InAl5As2Sb4 (P3m1) was studied in r²SCAN, where its hole mass (harmonic mean over directions) equals 0.188 m_e. Within PBE, orthorhombic Ga3AlPAs3 (Amm2) (uniaxially strained by +1.6% along [010], zero transverse strain) is found to have a hole mass (harmonic mean over directions) of 0.115 m_e, an energy relative to the unstrained cell of 2.163 meV/atom and a uniaxial stress, positive in tension of 1.993 GPa.